At the HSE06 on r2SCAN geometries level, an O atom (bonded to 1 In and 2 Ga; 2.73 Å from the defect) at an O vacancy holding two H (charge +2; as one H on metal and a hydroxyl; the missing O was bonded to 2 In and 2 Zn; nearest metals In at 1.9 Å, In at 2.1 Å, Zn at 2.4 Å, Zn at 3.1 Å and Ga at 3.6 Å) in underdense amorphous InGaZnO₄ of density 5.53 g/cm³ (remark: such values missed their lab check; a learned potential made the glass) shows a ¹⁷O quadrupolar coupling constant C_Q of 6.00 MHz.